Calculated properties

Calculations on As1 P4 Sc1 (P2_1/m, No. 11) with DFT-HSE06 yield a net spin moment of 0.00 μB/atom.
With r2SCAN+rVV10, we obtain for F6 Hg3 Sn1 (P-1, No. 2) a net spin moment of 0.00 μB/atom.